bond breaking in a free CuF molecule to give neutral Cu and F atoms / CCSD(T)//ωB97X-D3(BJ) (remark: not checked against measurements) / D_0 4.25 eV
Σ = 19 (532)[-111] symmetrical tilt GB in fcc Al / r2SCAN meta-GGA (remark: not checked against measurements) / work of separation from the relaxed surface energies of the pristine crystal 1.51 J m⁻² / work of separation of the perfect crystal along the grain boundary planes 2.16 J m⁻²
gallium nitride (GaN), N–N complex (N<sub>i</sub>–N<sub>i</sub>), charge +2, Cs symmetry, local vibrational mode: the 3rd highest of 8 found about its light atoms, mainly a stretch of N-N / r2SCAN meta-GGA (remark: the defect has a further local mode, which wasn't calculated) / ¹⁴N → ¹⁵N isotope shift of the harmonic frequency with both defect N atoms substituted -20.0 cm⁻¹ / ¹⁴N → ¹⁵N isotope shift of the harmonic frequency for an N atom 1.36 Å from the defect N atom -14.2 cm⁻¹
H/Ge(100)-(2×1) with H-Ge-Ge-H dimers, etch step (*Ge)GeF3 + H2O(g) → *GeH + GeF3(OH)(g) (H2O breaking the last Ge-Ge back bond; once the site has reacted with 2 HF), 1.28 nm² surface cell / r2SCAN+rVV10 / ZPE(TS) − ZPE(adsorbed reactant) -0.15 eV / ZPE correction to the transition-state energy relative to the separated reactants -0.08 eV / ZPE correction to the reactant adsorption energy 0.07 eV
Mo(110) with one threefold-site O atom per two top-layer Mo atoms (2×1 periodicity), O atom (in CO; bonded to C) of reacted tricarbonyl(1,3-cyclohexadiene)ruthenium (split into C8H8O2Ru (on Mo and O) and CO (on Mo)), adsorbate coverage of 0.89 per nm² / PBEsol ΔSCF on r2SCAN+rVV10 geometries (remark: its lab check passed, but had no case like this; other products may be lower) / O 1s binding energy (referenced to the Fermi level, calibrated to one measured line) 531.34 eV
a-In–Ga–Zn–O with cation ratio In:Ga:Zn = 4:1:1, O atom (bonded to 4 In; 2.59 Å from the defect) at an O vacancy holding one H (charge +1; as H on metal; the missing O was bonded to 3 In and 1 Ga; nearest metals In at 2.2 Å, In at 2.2 Å, In at 2.3 Å, Ga at 2.4 Å and In at 3.1 Å) / r2SCAN meta-GGA (remark: such values missed their lab check; a learned potential made the glass; the sign means little, as η is near 1) / nuclear quadrupole coupling constant C_Q of ¹⁷O 2.92 MHz / asymmetry parameter of the nuclear quadrupole interaction 0.92
rocksalt GaN co-doped with 4.17% Zn on the cation sublattice and 4.17% O on the anion sublattice, stress-free, Ga<sub>46</sub>Zn<sub>2</sub>N<sub>46</sub>O<sub>2</sub> SQS supercell, one configuration / r2SCAN+rVV10 (remark: not checked against measurements) / lattice constant a 4.214 Å
wurtzite-structure ZnO with 25% of its cation sites occupied by Mg, zero stress, single Zn<sub>36</sub>Mg<sub>12</sub>O<sub>48</sub> SQS, monodomain state / r2SCAN+rVV10 (remark: not checked against measurements) / stiffness tensor element c<sub>11</sub> 208 GPa / stiffness tensor element c<sub>12</sub> 126 GPa / stiffness tensor element c<sub>13</sub> 112 GPa / stiffness tensor element c<sub>33</sub> 204 GPa / stiffness tensor element c<sub>44</sub> 41 GPa
the gas-phase dissociative ionization e⁻ + ZnCl(OMe) → ZnCl⁺ + OCH3 + 2 e⁻ / ωB97M-V//ωB97X-D3(BJ) (remark: not checked against measurements) / thermodynamic energy threshold E<sub>thr</sub> at 0 K 12.30 eV
gaseous IO⁺, triplet, cation of: iodine monoxide / B2GP-PLYP-D3(BJ)//ωB97X-D3(BJ) (remark: the singlet is spin-contaminated, so the true gap is probably about twice this) / E<sub>el</sub>(S = 0) − E<sub>el</sub>(S = 1) 0.28 eV
chlorinated rutile TiO2(110), with 2.6 terminal Cl and 2.6 bridging Cl per nm², surface Ti atom (bonded to 5 O; 2.7 Å below the surface's top heavy atom; one of 3 alike) / PBEsol ΔSCF on r2SCAN+rVV10 geometries (remark: its lab check passed, but had no case like this; the substrate's Ti line converged slowly; less sure for a transition metal in a compound) / ΔE<sub>B</sub>(Ti 2p3/2) relative to the substrate line -0.18 eV
tetragonal La<sub>3</sub>Cu<sub>4</sub>P<sub>4</sub>O<sub>2</sub> (I4/mmm, No. 139), geometry optimized at the r²SCAN level / LAK / Sharvin conductance per unit area through the (001) plane 0.0589 ×10¹⁵ S/m² / Sharvin conductance per unit area through the (100) plane 0.280 ×10¹⁵ S/m² / Sharvin conductance per unit area through the (110) plane 0.243 ×10¹⁵ S/m² / Sharvin conductance per unit area through the (101) plane 0.278 ×10¹⁵ S/m² / Sharvin conductance per unit area through the (111) plane 0.243 ×10¹⁵ S/m²
α-cristobalite SiO<sub>2</sub>(101) surface with a single-silanol density of 4.9 nm⁻², reaction O-TaCl4* + AlMe3 → O-TaMeCl3* + AlMe2Cl (ligand swap with a co-reactant; following O-H* + TaCl5 → O-TaCl4* + HCl; the grafted Ta is bonded to one O and one OH of the surface), 1.63 nm² surface cell / rev-vdW-DF2//r2SCAN+rVV10 (remark: not checked against measurements) / adsorption energy prior to reaction, negative for binding -0.90 eV / ΔE<sub>rxn</sub> from the separated reactants to the separated products -0.14 eV / reaction energy at the most stable site found, from separated reactants to separated products -0.28 eV / product-complex energy relative to the separated reactants (products adsorbed, not yet desorbed) -1.33 eV / desorption energy of the gaseous product 1.19 eV
cubic OsAl (Pm-3m, No. 221), interstitial F diffusion / r2SCAN meta-GGA (remark: not checked against measurements) / classical energy barrier to three-dimensional migration (no ZPE) 0.44 eV / ZPE-corrected migration barrier for 3D diffusion 0.43 eV
gaseous CoS2⁺, quintet, rearranged, cation of: cobalt disulfide / ωB97M-V//ωB97X-D3(BJ) (remark: the triplet is spin-contaminated, so the true gap may differ much; a ground state's spin is unsure) / electronic energy of the S = 1 state relative to the S = 2 state 0.11 eV
reduced-density amorphous InGaZnO<sub>4</sub> (ρ = 5.24 g cm⁻³), O atom (bonded to 1 In and 3 Zn; 2.81 Å from the defect) at an O vacancy (charge +2; the missing O was bonded to 1 In, 1 Ga and 1 Zn; nearest metals In at 1.8 Å, Zn at 2.1 Å, Ga at 2.5 Å, Zn at 2.8 Å and Zn at 3.1 Å) / r2SCAN meta-GGA (remark: not checked against measurements; a learned potential made the glass; includes a lasting rearrangement of the glass; without the cell's charged background, about 0.2 eV higher per unit of positive charge; with the core hole its sign may differ) / O 1s binding energy shift in the initial-state approximation, relative to the O mean in the pristine film 0.27 eV / ΔE<sub>B</sub>(O 1s, initial state) with respect to the same site in the defect-free cell 0.37 eV
α-alumina, C substituting for Al (C<sub>Al</sub>), charge +3, spin 1, about C1 symmetry, nucleus: O with 4 Al at 1.87 to 2.06 Å, 2.44 Å from the atom with the most spin / HSE06 hybrid DFT / ¹⁷O Fermi contact term -11.6 MHz / anisotropic ¹⁷O hyperfine coupling constant b (A∥ = a + 2b) -14.1 MHz / Voronoi atomic spin population ρ 0.162 electrons / net s-electron spin within the atom's projector augmented-wave sphere 0.004 electrons / l = 1 component of the spin population in the atom's PAW sphere 0.143 electrons
neutral Al–O bond hydrolysis in AlF<sub>2</sub>(H<sub>2</sub>O)–OAl(OH)<sub>2</sub>(H<sub>2</sub>O) (Al<sub>2</sub>O<sub>3</sub> cluster model) in water, hydrolyzed in pure water, 3 more waters included explicitly / ωB97M-V/SMD//B3LYP-D4 (remark: this method missed its lab check; the metal has fewer neighbors than in many solids, so may react far more easily than its film; the metal may hold too few waters; ωB97M-V's barriers on metals are below measured ones; forms with a further bridge, which can be much lower, were left out) / Gibbs energy of activation at 25 °C taken as the largest increase from the reactants or any preceding minimum 49.9 kJ/mol / log10 k (Eyring, per bond, k in s⁻¹, 25 °C, pure water) 4.0
gaseous NbOF, name: fluorooxoniobium / PBE0-D3(BJ)//ωB97X-D3(BJ) (remark: not checked against measurements) / ionization energy without geometry relaxation 8.14 eV / IE_ad 8.04 eV / electron affinity at the fixed neutral geometry 1.15 eV
wurtzite-structure AlN with 33.3% of its cation sites occupied by Gd, uniform switching path through layered-hexagonal, (0001) film, ε<sub>biax</sub> = +1%, one quasirandom Al<sub>32</sub>Gd<sub>16</sub>N<sub>48</sub> cell / DFT (PBEsol) (remark: the same calculation in r2SCAN+rVV10 missed its lab check; real films switch at far lower fields) / E<sub>c</sub> (intrinsic, max. path slope, forward) 26.7 MV/cm / intrinsic coercive field from the maximum slope of the switching path, backward 27.2 MV/cm
the gas-phase abstraction Ir(EtCp)(cod) + CH3 → Ir(cyclo[C(CH2CH2)CHCHCHCH])(cod) + CH4, cod: 1,5-cyclooctadiene / r2SCAN-D4//ωB97X-D3(BJ) (remark: the same calculation in ωB97M-V missed its lab check on activation energies) / ΔH‡ (298 K, doublet path, vs. separated reactants) 40.2 kJ/mol
otherwise hydrogen-terminated Si(001) 2x1 surface with rebonded SB-type steps, reaction GeH2(g) → GeH2* (addition to dangling bonds; the Ge atom bridges the two sites) at two neighbouring rebonded atoms at a step's foot (bare Si and bare Si), 4.73 nm² surface cell / RPBE//r2SCAN+rVV10 (remark: not checked against measurements; its electronic state is in doubt; one of the step's bonds has already formed) / adsorption energy prior to reaction, negative for binding -1.63 eV
gaseous TaCl2(NH2), name: amidodichlorotantalum / CCSD(T)//ωB97X-D3(BJ) (remark: not checked against measurements; a ground state's spin is unsure) / ionization energy without geometry relaxation 7.43 eV / IE_ad 6.91 eV / electron affinity at the fixed neutral geometry 0.92 eV / EA_adiab 1.02 eV / anion VDE 1.20 eV
the third intermediate in the aqueous cleavage of the Si-N bond of SiF3-NHSiH3 (a cluster model of silicon nitride) by two HF, 3 further explicit waters, etchant at 1 mol/L, its parts already together, associative path; at this point: adduct / B3LYP-D4/C-PCM / Si–N(leaving group) distance 1.956 Å